Calculated properties

Task: estimate the r2SCAN result for SrMg3GeN4 (Cm).
Answer: formation energy -0.83 eV atom⁻¹

Task: estimate the r²SCAN+U+rVV10 result for Sr4CuMn2O9 (#1).
Answer: formation energy -2.53 eV atom⁻¹

Task: estimate the r2SCAN result for VPt4 (#87).
Answer: formation energy -0.39 eV atom⁻¹

Q: What does r2SCAN give for La4Ni3Rh (#25)?
A: The formation energy is -0.40 eV atom⁻¹.